Calculated properties

Q: What does r2SCAN ΔSCF on r2SCAN+rVV10 geometries give for a Pt atom (in C8H13Pt; bonded to 7 C, and to 2 Ru of the surface) of the adsorbed product of the step Pt(MeCp)Me3 → Pt(MeCp)Me2* + Me* on Ru(0001) slab with an ordered (2×2) overlayer of O adatoms in threefold hcp positions (¼ monolayer) (surface coverage 0.99 nm⁻²) (remark: not checked against measurements; the product may have lower forms; less sure for a transition metal in a compound)?
A: The core-level Pt 4f7/2 binding-energy shift (relative to Pt bonded to 8 C in gaseous Pt(MeCp)Me3, after adding the adsorbate-free surface's work function) is -1.06 eV, the initial-state part of the Pt 4f7/2 shift (relative to Pt bonded to 8 C in gaseous Pt(MeCp)Me3, after adding the adsorbate-free surface's work function) is 1.72 eV and the final-state (screening) part of the Pt 4f7/2 shift (relative to Pt bonded to 8 C in gaseous Pt(MeCp)Me3, after adding the adsorbate-free surface's work function) is -2.78 eV.

Q: What does PBEsol ΔSCF on r2SCAN+rVV10 geometries give for a Pt atom (bonded to 3 C, and to 3 Mo of the surface) of intact adsorbed Pt(MeCp)Me3 on pristine Mo(110) (surface coverage 0.89 nm⁻²) (remark: not checked against measurements; partly dissociated, with a bond stretched by over 18%; less sure for a transition metal in a compound)?
A: The core-level Pt 4f7/2 binding-energy shift (relative to Pt bonded to 8 C in gaseous Pt(MeCp)Me3, after adding the adsorbate-free surface's work function) is -1.70 eV.

Task: estimate the RPBE ΔSCF on r2SCAN+rVV10 geometries result for a Pt atom (in C8H13Pt; bonded to 7 C, and to Si of the surface) of reacted Pt(MeCp)Me3 (split into C8H13Pt (on Si) and CH3 (on Si)) on bare, unpassivated NiSi(010) (space group No. 62, Pnma setting, b shortest) (surface coverage 0.89 nm⁻²) (remark: not checked against measurements; the thin slab distorts; the surface is metastable, as it has a lower form; other products may be lower; less sure for a transition metal in a compound).
Answer: core-level Pt 4f7/2 binding-energy shift (relative to Pt bonded to 8 C in gaseous Pt(MeCp)Me3, after adding the adsorbate-free surface's work function) -1.09 eV

Q: What does RPBE ΔSCF on r2SCAN+rVV10 geometries give for a Pt atom (in C9H15Pt; bonded to 8 C) of the adsorbed product of the step Pt(MeCp)Me3 → C9H15Pt* + H* (Pt(MeCp)Me3 dissociates at a C-H bond of the ring's methyl) on bare Ir(111) (coverage 0.98 per nm²) (remark: not checked against measurements; the product may have lower forms; a charge-transfer final state, so the main line may lie higher; less sure for a transition metal in a compound)?
A: The core-level Pt 4f7/2 binding-energy shift (relative to Pt bonded to 8 C in gaseous Pt(MeCp)Me3, after adding the adsorbate-free surface's work function) is -0.28 eV.